{"formula": "HfCuGe", "sg": "P6₃/mmc", "xc": "r2SCAN", "mass density [g/cm³]": 10.98, "mean nearest-neighbour distance [Å]": 2.532, "lattice parameter a [Å]": 4.088, "unit-cell parameter c [Å]": 6.575, "mean bond length between the Hf site and its 12 nearest neighbours [Å]": 2.876}
{"formula": "CdZn₅S₄Te₂", "sg": "Cm", "xc": "HSE06", "mass density [g/cm³]": 4.803, "mean nearest-neighbour distance [Å]": 2.423, "lattice parameter a [Å]": 15.04, "cell length b [Å]": 4.067, "unit-cell parameter c [Å]": 9.663, "conventional unit-cell parameter β [deg]": 105.7}
{"formula": "Fe₉SnSi₂", "sg": "Immm", "xc": "PBEsol", "mass density [g/cm³]": 8.282, "mean nearest-neighbour distance [Å]": 2.388, "lattice parameter a [Å]": 3.986, "cell length b [Å]": 5.706, "unit-cell parameter c [Å]": 11.94, "average distance from Sn to its 8 nearest neighbors [Å]": 2.538}
{"formula": "BeCd₃SeTe₃", "sg": "P3m1", "xc": "r2SCAN", "mass density [g/cm³]": 5.512, "mean nearest-neighbour distance [Å]": 2.629, "lattice parameter a [Å]": 4.384, "unit-cell parameter c [Å]": 14.62, "mean bond length between the Be site and its 4 nearest neighbours [Å]": 2.583}
{"formula": "Ti₃As₄", "sg": "I4̄3d", "xc": "r2SCAN", "mass density [g/cm³]": 6.234, "mean nearest-neighbour distance [Å]": 2.645, "lattice parameter a [Å]": 7.788, "mean bond length between the Ti site and its 8 nearest neighbours [Å]": 2.696}
{"formula": "MgScSi2", "sg": "P4/mmm", "xc": "r2SCAN", "mass density [g/cm³]": 3.059, "mean nearest-neighbour distance [Å]": 2.859, "lattice parameter a [Å]": 4.173, "unit-cell parameter c [Å]": 3.910, "mean bond length between the Si site and its 12 nearest neighbours [Å]": 2.890}
{"formula": "La₂InAl", "sg": "P4/mmm", "xc": "r2SCAN", "mass density [g/cm³]": 5.932, "mean nearest-neighbour distance [Å]": 3.345, "lattice parameter a [Å]": 3.872, "unit-cell parameter c [Å]": 7.836, "mean bond length between the Al site and its 8 nearest neighbours [Å]": 3.324}
{"formula": "Zr2NbNi2", "sg": "Immm", "xc": "PBEsol", "mass density [g/cm³]": 7.767, "mean nearest-neighbour distance [Å]": 2.542, "lattice parameter a [Å]": 3.935, "cell length b [Å]": 5.132, "unit-cell parameter c [Å]": 8.316, "mean bond length between the Ni site and its 3 nearest neighbours [Å]": 2.385}
{"formula": "SnHg₄Se₂Te₃", "sg": "Cm", "xc": "PBEsol", "mass density [g/cm³]": 8.450, "mean nearest-neighbour distance [Å]": 2.808, "lattice parameter a [Å]": 7.496, "cell length b [Å]": 4.324, "unit-cell parameter c [Å]": 17.89, "conventional unit-cell parameter β [deg]": 97.89}
{"formula": "Y₂NaAgS₄", "sg": "Pm", "xc": "r2SCAN", "mass density [g/cm³]": 3.842, "mean nearest-neighbour distance [Å]": 2.650, "lattice parameter a [Å]": 6.892, "cell length b [Å]": 3.998, "unit-cell parameter c [Å]": 6.912, "conventional unit-cell parameter β [deg]": 97.52}
{"formula": "Zr₃NbO₈", "sg": "P4̄3m", "xc": "r2SCAN", "mass density [g/cm³]": 6.181, "mean nearest-neighbour distance [Å]": 2.063, "lattice parameter a [Å]": 5.103, "mean bond length between the Nb site and its 4 nearest neighbours [Å]": 1.967}
{"formula": "TiRu4", "sg": "I4/m", "xc": "r2SCAN", "mass density [g/cm³]": 10.72, "mean nearest-neighbour distance [Å]": 2.614, "lattice parameter a [Å]": 6.073, "unit-cell parameter c [Å]": 3.799, "mean bond length between the Ru site and its 12 nearest neighbours [Å]": 2.702}
{"formula": "Au₂Ga₂TeSe₃", "sg": "C2", "xc": "r2SCAN", "mass density [g/cm³]": 7.243, "mean nearest-neighbour distance [Å]": 2.481, "lattice parameter a [Å]": 12.54, "cell length b [Å]": 6.080, "unit-cell parameter c [Å]": 6.048, "conventional unit-cell parameter β [deg]": 116.8}
{"formula": "BaPbSe₂", "sg": "P6₃/mmc", "xc": "HSE06", "mass density [g/cm³]": 6.374, "mean nearest-neighbour distance [Å]": 3.166, "lattice parameter a [Å]": 4.466, "unit-cell parameter c [Å]": 15.15, "mean bond length between the Pb site and its 6 nearest neighbours [Å]": 3.130}
{"formula": "CaMnAgGe2", "sg": "F222", "xc": "r2SCAN", "mass density [g/cm³]": 5.833, "mean nearest-neighbour distance [Å]": 2.676, "average distance from Ag to its 4 nearest neighbors [Å]": 2.602, "average distance from Mn to its 4 nearest neighbors [Å]": 2.602}
{"formula": "BaCuZnGa₂", "sg": "I4̄m2", "xc": "r2SCAN", "mass density [g/cm³]": 6.340, "mean nearest-neighbour distance [Å]": 2.743, "lattice parameter a [Å]": 4.500, "unit-cell parameter c [Å]": 10.49, "mean bond length between the Cu site and its 4 nearest neighbours [Å]": 2.565}